Simulation summary

Task: estimate the r2SCAN+U result for YCoMnO5 (space group P-1).
Answer: volume 11 Å³/atom

Task: estimate the DFT-r2SCAN result for LaPd6Si3 (space group Cmcm).
Answer: volume 16 Å³/atom

Q: What does r2SCANh give for Li6LaAs3 (space group R3m)?
A: The volume is 19 Å³/atom.

Task: estimate the DFT-r2SCAN result for GaZr2MoN5 (space group P1) (ISPIN = 1).
Answer: volume 12 Å³/atom

Q: What does DFT-r2SCAN give for Ni6TeO6F6 (space group R-3)?
A: The volume is 12 Å³/atom.

Task: estimate the r2SCAN+U result for Cs2BaFeI5F (space group Cm).
Answer: volume 42 Å³/atom

Q: What does DFT-r2SCAN give for CaAs2Se4 (space group R-3m)?
A: The volume is 25 Å³/atom.

Task: estimate the DFT-r2SCAN result for TiTaBO6 (space group P-421m).
Answer: volume 9 Å³/atom

Task: estimate the DFT-r2SCAN result for Zr4W2Re7 (space group R-3m).
Answer: volume 17 Å³/atom

Task: estimate the r2SCAN+rVV10 result for InSbO3 (space group R-3).
Answer: volume 16 Å³/atom

Q: What does DFT-r2SCAN give for In3O4 (space group C2/c)?
A: The volume is 14 Å³/atom.

Q: What does DFT-r2SCAN give for FeIr (space group Pm-3m)?
A: The volume is 13 Å³/atom.